DFT results

SOGGA run on In₄GaAs₃Sb₂ [Cm, #8], (010) surface plane, film 6.6 angstroms in thickness (remark: doubtful: it includes the strain energy of another functional's geometry) finished: surface energy = 0.53 J/m2